crystal  system  theory  remark  result
Al(CH3)2_ads + MoF6_ads → Al(CH3)2F_ads + MoF5_ads over Mo(111)  -  harmonic transition-state theory on optB88-vdW//rev-vdW-DF2  the same calculation in rev-vdW-DF2 missed its lab check on barriers; a lower minimum lies just before the saddle  200 °C forward rate constant per site at unit coverages, log10(k/s⁻¹) 13.0; 300 °C forward rate constant per site at unit coverages, log10(k/s⁻¹) 13.1; 400 °C forward rate constant per site at unit coverages, log10(k/s⁻¹) 13.1
surface reaction CH2CO_ads → CH2C_ads + O_ads on single-crystal Pt(111)  -  harmonic transition-state theory on optB88-vdW//rev-vdW-DF2  the same calculation in rev-vdW-DF2 missed its lab check on barriers  base-10 logarithm of the forward reaction rate constant in s⁻¹ at 200 °C -11.8; base-10 logarithm of the forward reaction rate constant in s⁻¹ at 300 °C -7.6; base-10 logarithm of the forward reaction rate constant in s⁻¹ at 400 °C -4.7; common logarithm of the rate constant of the back reaction in s⁻¹ per site, at 300 °C and unit coverages -0.2; log₁₀ of the surface reaction probability per collision from the gas phase at 300 °C -9.6
reaction Ru(chd)(CO)3* + O* → Ru(cyclo[CH2CHCHCHCHCH])(CO)3* + OH* on Ru(10-11)  chd: 1,3-cyclohexadiene  harmonic transition-state theory on optB88-vdW//rev-vdW-DF2  the same calculation in rev-vdW-DF2 missed its lab check on barriers; a lower path, on which other bonds change too, may exist  200 °C forward rate constant per site at unit coverages, log10(k/s⁻¹) -3.0; 300 °C forward rate constant per site at unit coverages, log10(k/s⁻¹) -0.3; 400 °C forward rate constant per site at unit coverages, log10(k/s⁻¹) 1.7; common logarithm of the rate constant of the back reaction in s⁻¹ per site, at 300 °C and unit coverages 0.2
the reaction (Cp)* + O* → cyclo[CCHCHCHCH]* + OH* on Rh(111)  -  harmonic transition-state theory on rev-vdW-DF2  this method missed its lab check on barriers  200 °C forward rate constant per site at unit coverages, log10(k/s⁻¹) -3.6; 300 °C forward rate constant per site at unit coverages, log10(k/s⁻¹) -0.6; 400 °C forward rate constant per site at unit coverages, log10(k/s⁻¹) 1.5; common logarithm of the rate constant of the back reaction in s⁻¹ per site, at 300 °C and unit coverages 6.9
the reaction SiH2CH3* → SiHCH3* + H* on Si-terminated C49-TiSi2(021) (axes a < c < b)  -  harmonic transition-state theory on r2SCAN+rVV10//rev-vdW-DF2  the same calculation in rev-vdW-DF2 missed its lab check on barriers  base-10 logarithm of the forward reaction rate constant in s⁻¹ at 200 °C 9.1; base-10 logarithm of the forward reaction rate constant in s⁻¹ at 300 °C 9.8; base-10 logarithm of the forward reaction rate constant in s⁻¹ at 400 °C 10.2; common logarithm of the rate constant of the back reaction in s⁻¹ per site, at 300 °C and unit coverages 7.7
*MoOBr2 → *MoOBr + *Br on t-MoSi2(112) (tetragonal phase, Si-terminated)  -  harmonic transition-state theory on r2SCAN+rVV10//rev-vdW-DF2  the same calculation in rev-vdW-DF2 missed its lab check on barriers; no saddle, as the path falls straight to the products  base-10 logarithm of the forward reaction rate constant in s⁻¹ at 200 °C 12.0; base-10 logarithm of the forward reaction rate constant in s⁻¹ at 300 °C 12.1; base-10 logarithm of the forward reaction rate constant in s⁻¹ at 400 °C 12.1; common logarithm of the rate constant of the back reaction in s⁻¹ per site, at 300 °C and unit coverages 6.6
dissociation of adsorbed CH2CHCH into adsorbed CHCHCH and H on the Ni/Si-terminated NiSi(111) surface  -  harmonic transition-state theory on RPBE//rev-vdW-DF2  -  base-10 logarithm of the forward reaction rate constant in s⁻¹ at 200 °C 5.1; base-10 logarithm of the forward reaction rate constant in s⁻¹ at 300 °C 6.5; base-10 logarithm of the forward reaction rate constant in s⁻¹ at 400 °C 7.5; common logarithm of the rate constant of the back reaction in s⁻¹ per site, at 300 °C and unit coverages 2.9
splitting of chemisorbed AlCl2 into adsorbed AlCl and a chlorine adatom on Al-terminated Al3Ti(110)  -  harmonic transition-state theory on r2SCAN+rVV10//rev-vdW-DF2  the same calculation in rev-vdW-DF2 missed its lab check on barriers  base-10 logarithm of the forward reaction rate constant in s⁻¹ at 200 °C 8.5; base-10 logarithm of the forward reaction rate constant in s⁻¹ at 300 °C 9.2; base-10 logarithm of the forward reaction rate constant in s⁻¹ at 400 °C 9.7; common logarithm of the rate constant of the back reaction in s⁻¹ per site, at 300 °C and unit coverages 12.0